| Crystal | Space group | Case | Functional | Result |
|---|---|---|---|---|
| Sc3Hf2ZrFeTe2 | Amm2, orthorhombic | - | MACE-MPA-0 (machine-learned potential) | bulk modulus 80 GPa |
| PdNi | R-3m, rhombohedral | (10-10) surface plane, 4.6 Å thick | vdW-DF2 | density of states within about 0.2 eV of the Fermi level 1.530 states/eV per atom; spin polarisation near the Fermi level -76.09 %; largest spin moment on one atom 0.911 μB |